crystal & symmetry & theory & atomic volume [A^3/atom] \\
\hline
FeAl2Ge & Pna2_1, #33 & r2SCAN & 14.5 \\
Co2Ga3 & P4/mmm & r2SCAN & 13.8 \\